DFT results

| crystal | space group | case | method | lattice constant a [Å] | lattice constant c [Å] | density [g/cm³] | mean distance to the nearest neighbour [Å] | shortest distance from Au to its first shell of neighbours [Å] | longest distance from Au to its first shell of neighbours [Å] |
|---|---|---|---|---|---|---|---|---|---|
| trigonal Ce₂AgAuSi₂ | P3m1 | -3% uniaxial deformation along [1-100] | PBEsol | 4.229 | 8.023 | 8.433 | 2.666 | 2.448 | 2.472 |